DFT results

(110)-oriented NaCaCoH6 surface (space group F-43m), 7.3 Å film; TASK; CBM depth below vacuum 1.9 eV
HgZn3STe3 (space group P3m1), (11-20) surface, 4.2 Å film; HSE06; CBM depth below vacuum 2.9 eV